Within r²SCAN+rVV10, tetragonal RbMg4Bi2As (P4/mmm, No. 123) is found to have a ΔHf of -0.57 eV atom⁻¹.

Within r2SCAN, rhombohedral Ca2PdZn3 (R-3m, No. 166) is found to have a ΔHf of -0.44 eV atom⁻¹.

monoclinic Na3Tb2SbTe6 (C2/m, No. 12) was studied in r²SCAN+rVV10, where its ΔHf equals -1.22 eV atom⁻¹.

Within r2SCAN, tetragonal Ca2AuIn7 (P-4m2, No. 115) is found to have a ΔHf of -0.36 eV atom⁻¹.

Within r2SCAN, Mg2Cu4Ga3 (Cmce) is found to have a ΔHf of -0.16 eV atom⁻¹.

Within r²SCAN+U, orthorhombic CoTe2O5 (Pnma, No. 62) is found to have a ΔHf of -1.22 eV atom⁻¹.

Within r2SCAN, Hf4Ni3Cu (Pmm2) is found to have a ΔHf of -0.40 eV atom⁻¹.

Within r²SCAN+rVV10, orthorhombic Ba2CeInS5 (Cmc21, No. 36) is found to have a ΔHf of -2.03 eV atom⁻¹.

Within r2SCAN, Ti4VH10 (I4/m) is found to have a ΔHf of -0.48 eV atom⁻¹.

trigonal ZrTeSe (P3m1, No. 156) was studied in r²SCAN+rVV10, where its ΔHf equals -1.31 eV atom⁻¹.

Within r2SCAN, tetragonal Hf4NbSn3 (I4/mcm, No. 140) is found to have a ΔHf of -0.40 eV atom⁻¹.

Mg2Ir5ZnP2 (P4/mbm) was studied in r2SCAN, where its ΔHf equals -0.51 eV atom⁻¹.

Within r2SCAN, orthorhombic MgCo4B4 (Cmme, No. 67) is found to have a ΔHf of -0.26 eV atom⁻¹.

orthorhombic AuSn2Sb2 (Pbam, No. 55) was studied in r²SCAN+rVV10, where its ΔHf equals 0.06 eV atom⁻¹.

Within r2SCAN, monoclinic Ba4Rh3O10 (P21/c, No. 14) is found to have a ΔHf of -2.00 eV atom⁻¹.

monoclinic Cs3RbAg2Sb2 (Pm, No. 6) was studied in r²SCAN+rVV10, where its ΔHf equals -0.49 eV atom⁻¹.